Calculated properties

Ca4ZnPb2 [R-3m] by r²SCAN => formation energy -0.59 eV/atom
Ga3AlAs3Sb [R3m] by DFT-LDA (remark: doubtful: it includes the strain energy of another functional's geometry) => formation energy -0.29 eV/atom
LiSbO2 [P21/m] by rev-vdW-DF2 => formation energy -1.73 eV/atom
Y3PSb2 [P-3m1] by r²SCAN => formation energy -1.54 eV/atom
ZrMo2Se2Te4 [P3m1] by MS1 (remark: doubtful: it includes the strain energy of another functional's geometry) => formation energy -0.59 eV/atom
V3Cr3Ge2 [R32] by optB88-vdW (remark: doubtful: it includes the strain energy of another functional's geometry) => formation energy -0.23 eV/atom
Ge3Sn6C [R3m] by PET-OMAD-S (machine-learned potential) => formation energy 0.34 eV/atom
In5C3As [P63mc] by revTPSS (remark: doubtful: it includes the strain energy of another functional's geometry) => formation energy 0.76 eV/atom